Compound, Symmetry, Case, Theory, Result
L12 CrPd3, -, uniaxial [001] strain of -1.5%, r2SCAN+rVV10, total magnetic moment per atom 0.0 μB/atom
MgCdSe2, Pmn2_1, -, HSE, a-axis lattice constant 3.926 Å; lattice parameter b 8.098 Å; unit-cell edge length c 6.438 Å; mass per unit volume 4.781 g/cm³; mean nearest-neighbour distance 2.587 Å